DFT results

NaOCN in Pnma was studied in PBE, where its E_f equals -0.93 eV/atom.

Lu₂CO in R3̄m was studied in r2SCAN, where its E_f equals -1.99 eV/atom.

Within r2SCAN, MnOs in Pm-3m is found to have an E_f of -0.05 eV/atom.

Within r2SCAN, Pt2RhGa in I4/mmm (no spin) is found to have an E_f of -0.33 eV/atom.